Computed values

r²SCAN gives RhCu5 in C2/m a mean interband ε″ (800–2500 nm) of 42.
r2SCAN+U predicts that Cr2 F8 Mn1 in I-42m, No. 121 has a shortest Cr–F distance of 1.87 Å and a shortest Mn–F distance of 2.07 Å.
r²SCAN predicts that C2 Ge1 N1 Nb4 in P-6m2, No. 187 has a volume-normalised absorption cross-section of a small spherical particle in water over 400–700 nm of 15 μm²/μm³ and a volume-normalised absorption cross-section of a small spherical particle in water over 700–1350 nm of 5.8 μm²/μm³.
r²SCAN gives Ba3Cu4Ga2 in C2/m a mean Ba Bader volume of 30.6 Å^3, a mean Cu Bader volume of 21.7 Å^3 and a mean Ga Bader volume of 25.2 Å^3.
r2SCAN+U+rVV10 shifted to the HSE06 gap predicts that Pb3VBr8 in R-3m has a photon energy hν at the 1 per micron onset of direct absorption of 3.52 eV, a computed excess of the optical onset over the energy gap of 0.64 eV, a photon energy hν at the 10 per micron onset of direct absorption of 4.51 eV, an α$_{direct}$ at λ = 589 nm of 0.00 per μm and an ideal solar cell efficiency η (thickness L = 0.5 μm, direct absorption) of 1.8 %.
r²SCAN gives O7 Ru1 Tl3 in Pbam, No. 55 a Tl 6s contribution to N(E$_F$) in states per eV per Tl atom of 0.006, a Tl 6p contribution to N(E$_F$) in states per eV per Tl atom of 0.005, a Ru 4d contribution to N(E$_F$) in states per eV per Ru atom of 0.23 and an O 2p contribution to N(E$_F$) in states per eV per O atom of 0.070.
r²SCAN gives Al2 Au3 Zr2 in C2/m, No. 12 a ρλ product along the least favorable axis of 47.2 ×10⁻¹⁶ Ω m².
r²SCAN predicts that Nb5 Ta7 in Cmmm, No. 65 has an elastic modulus c$_{44}$ of 35.8 GPa, an elastic modulus c$_{55}$ of 39.8 GPa and an elastic modulus c$_{66}$ of 35.9 GPa.
r²SCAN predicts that Ge2 Pt2 Zn3 in P6$_3$/mmc, No. 194 has a Fermi-level density of states g(E$_F$) in the presence of SOC of 0.25 per eV per atom.
r²SCAN gives Ag1 Au1 Br2 F3 in P-1, No. 2 an electric field gradient V$_{zz}$ at Ag of -11.3 ×10²¹ V/m², a quadrupole asymmetry parameter for silver of 0.30, an electric field gradient V$_{zz}$ at Br of 48.8 ×10²¹ V/m², a quadrupole asymmetry parameter for bromine of 0.85, an absolute value of the nuclear quadrupole coupling constant of bromine of 364 MHz and a highest NQR transition frequency for Br of 203 MHz.
r²SCAN gives La3 Mg1 Ni3 in Cmcm, No. 63 a smallest nickel–nickel separation d$_{min}$ of 2.57 Å, a shortest Mg–Ni distance of 2.69 Å and a shortest La–Ni distance of 2.93 Å.
r2SCAN+rVV10 gives Ag1 Ba7 Ga5 Se15 in P31c, No. 159 a bulk elastic modulus of 34 GPa.
r²SCAN predicts that Hf6 In2 N1 in Fm-3m, No. 225 has a per-atom electron population of the occupied Hf(5d) states of 2.9, a centre of gravity of the occupied Hf 5d states with respect to the Fermi energy of -1.79 eV, a per-atom electron population of the occupied In(5s) states of 1.0, a centre of gravity of the occupied In 5s states with respect to the Fermi energy of -6.53 eV, a per-atom electron population of the occupied In(5p) states of 2.5 and a centre of gravity of the occupied In 5p states with respect to the Fermi energy of -2.61 eV.
r²SCAN gives Hf1 Y2 Zn6 in P6/mmm, No. 191 a smallest zinc–zinc separation d$_{min}$ of 2.47 Å, a shortest Hf–Zn distance of 2.99 Å and a shortest Y–Zn distance of 3.06 Å.
r²SCAN gives As2 Ca2 Mn1 in Ibam, No. 72 a pressure coefficient of the band gap dE_g/dP of -35.7 meV/GPa, a computed band gap volume deformation potential of 1.92 eV, a computed volume deformation potential of the minimum direct band gap of 1.33 eV, a logarithmic derivative of the magnetic moment with respect to volume of 0.31 and a bulk modulus under hydrostatic loading of 53.9 GPa.
r2SCAN+rVV10 gives Ga2 Se4 Sr1 in Cccm, No. 66 a bulk elastic modulus of 36 GPa.